Calculated properties

According to r²SCAN, Ca2PdGa7 [P-4m2] has a resistivity × MFP, worst axis of 34.3 ×10⁻¹⁶ Ω m².
According to r²SCAN, Ca2Ni3Si2 [Pmma, #51] has a resistivity × MFP, worst axis of 59.9 ×10⁻¹⁶ Ω m².